First-principles data

Si(100)-(2×1), with one F on each dimer atom, one impact of a neutral 50 eV Ar atom, incident at 75° from the normal, on a line that passes 1.24 Å from F 1.5 Å above the top and 0.74 Å from F 1.5 Å above the top, slab at 0 K | r2SCAN molecular dynamics (remark: one trajectory, not a mean) | largest depth attained by Ar along the inward normal from the uppermost host atom (negative above it): -3.02 Å | r_min(projectile–F) over the trajectory: 1.67 Å | r_min(projectile–Si) over the trajectory: 3.11 Å | max. recoil energy (target Si atoms): 3.51 eV | max. recoil energy (target F atoms): 3.42 eV
adsorbate-free amorphous InGaZnO4, one impact of a neutral 15 eV Ar atom, normal impact, aimed 0.1 Å from the top In atom, perpendicular distances of the path 1.69 Å to O level with the top and 0.10 Å to In 1.2 Å below the top, slab temperature 0 K | r2SCAN molecular dynamics (remark: one trajectory, not a mean; a learned potential made the glass) | largest depth attained by Ar along the inward normal from the uppermost host atom (negative above it): -0.44 Å | r_min(projectile–In) over the trajectory: 1.73 Å | r_min(projectile–O) over the trajectory: 2.07 Å | max. recoil energy (target O atoms): 1.70 eV | max. recoil energy (target In atoms): 5.96 eV | max. recoil energy (target Ga atoms): 0.48 eV
adsorbate-free amorphous Al2O3, one impact of a neutral 25 eV Ar atom, incidence along the surface normal, lateral distance 0.83 Å to the O atom 1.5 Å below the top and 1.21 Å to the Al atom 1.9 Å below the top, slab temperature 0 K | r2SCAN molecular dynamics (remark: one trajectory, not a mean; a learned potential made the glass) | largest depth attained by Ar along the inward normal from the uppermost host atom (negative above it): 1.32 Å | r_min(projectile–Al) over the trajectory: 1.80 Å | r_min(projectile–O) over the trajectory: 1.74 Å | max. recoil energy (target Al atoms): 2.66 eV | max. recoil energy (target O atoms): 6.77 eV
β-Si3N4(0001) with 6.0 Si-H and 6.0 NH per nm², one impact of a neutral 50 eV Ar atom, incident along the normal, on a line that passes 0.10 Å from H 0.6 Å above the top and 0.53 Å from N 0.2 Å below the top, slab at 0 K | r2SCAN molecular dynamics (remark: one trajectory, not a mean) | largest depth attained by Ar along the inward normal from the uppermost host atom (negative above it): 1.21 Å | r_min(projectile–H) over the trajectory: 1.29 Å | r_min(projectile–N) over the trajectory: 1.61 Å | r_min(projectile–Si) over the trajectory: 1.91 Å | max. recoil energy (target Si atoms): 3.26 eV | max. recoil energy (target N atoms): 11.69 eV